- the gas-phase oxidative addition Ru(PhEt) + SiH4 → RuH(PhEt)(SiH3), PhEt: ethylbenzene: r2SCAN-D4 on a saddle from the learned potential OrbMol-v2 (remark: not checked against measurements; DFT didn't confirm this saddle) saddle-point electronic energy on the singlet PES relative to the reactant asymptote 42.7 kJ mol⁻¹
- Mg–Br pair (neutral atoms, isolated), lowest electronic state found, classical scattering by the repulsive part of the potential, Br striking Mg at rest, by laboratory energy: scalar-relativistic r2SCAN (remark: not checked against measurements) Sn at 429 eV 513 eV Å²
- CH3C(a) → CH3(a) + C(a) on the molybdenum (321) surface: harmonic transition-state theory on rev-vdW-DF2 (remark: this method missed its lab check on barriers) log10 k_fwd (s⁻¹) at 200 °C 2.2, log10 k_fwd (s⁻¹) at 300 °C 4.2, log10 k_fwd (s⁻¹) at 400 °C 5.6, log10 of the reverse rate coefficient in s⁻¹ per surface site at 300 °C, for unit coverages of the reacting species 0.9
- amorphous SiO2 with 4.1 OH/nm², (1-ethyl-1,4-cyclohexadiene)(ethylbenzene)ruthenium adsorbed on a full inhibitor layer of trimethoxy(propyl)silane (bound by Si(nPr)(OMe)3 + H* → SiC5H13O2* + CH4O; 2.8 per nm²), less one molecule per cell,, 1.45 nm² cell: transition-state theory on rev-vdW-DF2//r2SCAN+rVV10 (remark: not checked against measurements; one patch of a glass that a learned potential made; the slab has a lower form; with estimated vibrations) Arrhenius parameter Ea of molecular desorption at 250 °C 0.78 eV, common logarithm of k_des in s⁻¹ for the molecularly adsorbed species leaving intact at 150 °C 9.7, common logarithm of k_des in s⁻¹ for the molecularly adsorbed species leaving intact at 250 °C 11.5, common logarithm of k_des in s⁻¹ for the molecularly adsorbed species leaving intact at 350 °C 12.7
- wurtzite GaN (P63mc), interstitial Al, with the pure elements as reservoirs: rev-vdW-DF2 with HSE06 band edges (remark: a lower state may be missing; an unsure finite-size correction; not checked against measurements) formation energy ΔEf with the Fermi level at the center of the bandgap 3.57 eV, defect charge state q (EF at midgap) 3 e
- tetragonal ordered PtCd0.5Zn0.5 (P4/mmm): TASK (remark: not checked against measurements) specific Sharvin conductance, (001) plane 0.727 ×10¹⁵ S/m², specific Sharvin conductance, (100) plane 0.643 ×10¹⁵ S/m², specific Sharvin conductance, (110) plane 0.584 ×10¹⁵ S/m², specific Sharvin conductance, (101) plane 0.628 ×10¹⁵ S/m², specific Sharvin conductance, (111) plane 0.604 ×10¹⁵ S/m², ballistic conductance per area, mean over all planes 0.643 ×10¹⁵ S/m²
- OH⁺ + CuCl + 2e⁻ fragmentation channel of gas-phase CuCl(OH) under electron impact: r2SCAN-D4//ωB97X-D3(BJ) (remark: not checked against measurements; the double hybrid and the other functionals disagree) thermodynamic energy threshold E_thr at 0 K 16.03 eV
- W(110) (clean surface), reaction Hf(NMe2)4 → C8H23HfN4* + H* (by C-H scission; Hf(NMe2)4 = tetrakis(dimethylamido)hafnium) at a full inhibitor layer of butanoic acid (bound by nPrCOOH → C4H7O* + O* + ½ H2; 4.0 per nm²), less one molecule per cell,, 1.48 nm² cell: r2SCAN+rVV10 transition-state C–H distance (reacting atoms) 1.69 Å, transition-state H–W distance (reacting atoms) 1.98 Å, transition-state C–W distance (reacting atoms) 3.31 Å
- Al(C2H5)3* dissociation to Al(C2H5)2* and C2H5* on the Al-terminated θ-CuAl2(001) surface at an acac precoverage of 2.2 nm⁻², 1.83 nm² cell, acac: acetylacetonate: r2SCAN+rVV10//rev-vdW-DF2 (remark: the same calculation in rev-vdW-DF2 missed its lab check on clean surfaces' barriers; the layer has a lower arrangement that the search missed; the surface itself rearranges; the layer rearranges into a higher form than its reference, and a lower one may exist; only an estimate, as no saddle converged; it binds differently on the clean surface; the clean surface's cell may differ in width) transition-state destabilisation relative to the clean surface, both energies referenced to the gas (positive = less stable) 0.82 eV
- AlCl* and N(CH3)2* formation from Al(N(CH3)2)Cl* on the IrAl(110) surface terminated by aluminum and iridium: harmonic transition-state theory on RPBE//rev-vdW-DF2 log10 k_fwd (s⁻¹) at 200 °C 2.8, log10 k_fwd (s⁻¹) at 300 °C 4.5, log10 k_fwd (s⁻¹) at 400 °C 5.7, log10 of the reverse rate coefficient in s⁻¹ per surface site at 300 °C, for unit coverages of the reacting species 9.6
- pseudomorphic Ti film on Zr(0001), 3 monolayers: r2SCAN+rVV10 (remark: the slab's magnetism may be an artefact) surface work function 3.79 eV, minimum interatomic distance between the first monolayer and substrate Zr 2.99 Å, magnitude of the Hirshfeld spin population N↑ − N↓ per atom in the top layer 2.03 Bohr magnetons, surface-layer d-band centre with respect to the Fermi level 1.34 eV
- 5-layer stack of WSe2 in AbA CaC BcB CaC AbA stacking, sites lettered from the bottom, anions in capitals: r2SCAN+rVV10 (remark: not checked against measurements) atom-averaged electrostatic potential of layer 2 minus that of layer 1 (counting from the bottom) 54.7 mV, interlayer electron transfer from layer 1 up to layer 2 -1.50 ×10¹² cm⁻², atom-averaged electrostatic potential of layer 3 minus that of layer 2 (counting from the bottom) 48.1 mV, interlayer electron transfer from layer 2 up to layer 3 -1.47 ×10¹² cm⁻², atom-averaged electrostatic potential of layer 4 minus that of layer 3 (counting from the bottom) -48.1 mV, interlayer electron transfer from layer 3 up to layer 4 1.47 ×10¹² cm⁻²
- the second transition state in the aqueous cleavage of the Si-C bond of Si(OSiH3)(OH)2-CH3 (a cluster model of a low-k organosilicate) by F⁻, 3 further explicit waters, etchant at 1 mol/L, associative path; at this point: Si-C breaks and H transfer: ωB97M-V/SMD//B3LYP-D4 Wiberg bond index (WBI) for the Si-C bond to the departing group 0.21, q_IAO(central Si) 1.92 e, leaving C atom charge (IAO) -1.00 e
- tetragonal Ni4LuP2 (P42/mnm), r2SCAN structure: r2SCAN + spin-orbit coupling a-axis ρ₀λ figure of merit in the constant-mean-free-path approximation 21.1 ×10⁻¹⁶ Ω m², ρ₀λ product along c (constant mean free path approximation) 12.9 ×10⁻¹⁶ Ω m², ρλ (constant λ, from direction-averaged σ) 17.4 ×10⁻¹⁶ Ω m²
- amorphous In-Ga-Zn oxide (In:Ga:Zn = 4:2:3), In atom (bonded to 6 O; 3.25 Å from the defect) at interstitial H (charge -1; as H on metal; nearest metals Zn at 1.6 Å, In at 1.9 Å, In at 2.4 Å, In at 3.1 Å and In at 3.2 Å): HSE06 on r2SCAN geometries (remark: such values missed their lab check, which had only other elements; a learned potential made the glass; usually not the lowest form at this charge; includes a lasting rearrangement of the glass) indium-115 quadrupolar coupling C_Q -79 MHz
- AlN, Al-site Si (Si_Al), charge 0, spin 1/2, about Cs symmetry, nucleus: Al with 4 N at 1.88 to 1.95 Å, 2.85 Å from the atom with the most spin, mean of 2 alike: r2SCAN on HSE06 geometries (remark: this charge is never the stable one) e²qQ/h of ²⁷Al -2.65 MHz, atomic spin population (Voronoi partitioning) 0.107 electrons
- Ca–Sn pair (neutral atoms, isolated), lowest electronic state found, classical scattering by the repulsive part of the potential, Ca striking Sn at rest, by laboratory energy: scalar-relativistic r2SCAN (remark: not checked against measurements) Sn at 134 eV 237 eV Å², Sn at 401 eV 417 eV Å², Sn at 1338 eV 716 eV Å², Sn at 4013 eV 1070 eV Å²
- monoclinic HfO2, N interstitial (N_i), charge 0, spin 1/2, about C1 symmetry, nucleus: O with 3 Hf at 2.04 to 2.11 Å, 3.18 Å from the atom with the most spin: PBEsol on HSE06 geometries (remark: the sign means little, as η is near 1) nuclear quadrupole coupling constant of ¹⁷O 0.73 MHz
- Ru(0001) (clean surface), reaction Ru(dmbd)(CO)3 → C9H9O3Ru* + H* (by C-H scission; Ru(dmbd)(CO)3 = tricarbonyl(2,3-dimethylbutadiene)ruthenium) at a full inhibitor layer of acetic acid (bound by AcOH → C2H3O2* + ½ H2; 7.6 per nm²), less one molecule per cell,, 1.57 nm² cell: optB88-vdW//r2SCAN+rVV10 (remark: not checked against measurements; a product has no bond to the surface, and might desorb) final-state energy with products adsorbed, relative to reactants at infinite separation 0.52 eV
- chlorine substituting for oxygen in amorphous indium gallium zinc oxide (In:Ga:Zn = 2:1:1), charge +1, as a chloride ion, with Cl bonded to Zn at 2.48 Å, In at 2.54 Å, In at 2.58 Å, Zn at 2.70 Å: r2SCAN meta-GGA (remark: a learned potential made the glass) highest harmonic vibrational frequency of the defect atoms (host fixed) 268 cm-1, net atomic charge of that Cl from Bader analysis -0.64 e
- Si-terminated C54-TiSi2(111) with one Ti atom 1.8 Å below the surface replaced by Mg, axes a < b < c: rev-vdW-DF2 (remark: the clean surface is partly reconstructed) signed vertical distance of Mg above the clean slab's top atoms -1.26 Å, Mg offset from the lattice site 0.50 Å, nearest Mg–Si separation 2.68 Å, nearest Mg–Ti separation 3.04 Å, Bader net atomic charge Q(Mg) 1.52 e, max. host atom displacement 0.30 Å
- amorphous phase of In-Ga-Zn-O with 1:3:2 cation stoichiometry, In atom (bonded to 6 O; 2.68 Å from the defect) at interstitial H (charge +1; as a hydroxyl; nearest metals Zn at 2.5 Å, In at 2.7 Å, Zn at 2.8 Å, Ga at 3.0 Å and Zn at 3.0 Å): HSE06 on r2SCAN geometries (remark: such values missed their lab check, which had only other elements; a learned potential made the glass) indium-115 quadrupolar coupling C_Q 315 MHz
- Pd2Al3 (P-3m1), Al on Pd's site paired with one Pd vacancy: RPBE (remark: the same calculation in r2SCAN missed its lab check on diffusion in compounds; a lower path may exist) migration barrier perpendicular to the c axis 1.69 eV, activation enthalpy of diffusion perpendicular to c, ΔHf + ΔHm, at stoichiometry and 300 °C 2.88 eV, in-plane (basal) migration barrier Em (reference: lowest metastable intermediate on the path) 1.55 eV, activation energy for migration along [001] 2.30 eV, Ea of diffusion along [001], formation energy included, stoichiometric material at 300 °C 3.48 eV, activation energy for c-axis migration, measured from the lowest-lying metastable configuration on the path 2.17 eV
- the gas-phase dissociative electron attachment e⁻ + ReO(NMe2) → ReO + NMe2⁻: B2GP-PLYP-D3(BJ)//ωB97X-D3(BJ) (remark: not checked against measurements; a ground state's spin is unsure; lacks the spin-orbit correction) thermodynamic energy threshold E_thr at 0 K 3.65 eV